HISS predicts that a regular O atom (as a self-trapping site) near the interface of SiO2 on Si3N4 (2-coordinated site (all Si) in amorphous SiO2, 2.5 Å away from interface 1) (remark: one site in one model; shallow levels aren't counted) has a stable charge across the gap of amorphous Si3N4 of 0.00 e.